DFT results

Within mBJ+SOC, ordered In0.5Al0.5Se (space group I-42d, No. 122) is found to have a harmonic mean of the directional hole effective masses of 0.553 m0.